crystal & symmetry & system & method & remark & result \\
\hline
scheelite-type barium molybdate(VI) & - & titanium at the molybdenum position (Ti$_{Mo}$), sublattice concentration 1/4 & DFT (r2SCAN) & - & net spin moment of the cell 2 μB; largest spin moment on one atom 0.691 μB \\
BaSiP2O8 & C2/m & Br substituting for O (4-fold site), 1 in 24 & vdW-DF-cx & - & net spin moment of the cell 1 μB; largest spin moment on one atom 0.426 μB \\
CaPbTi2O6 & Amm2 & neutral Ti interstitial, 40-atom cell & hybrid DFT (HSE06) & doubtful & net spin moment of the cell 0.000 μB \\
NaMoTl2F6 & Fm-3m & Ge substituting for Tl, 1 in 8 & DFT (PBEsol) & doubtful: the moment doesn't fit the electron count, so bands are partly filled on this k-mesh & net spin moment of the cell 12.1 μB; largest spin moment on one atom 1.881 μB \\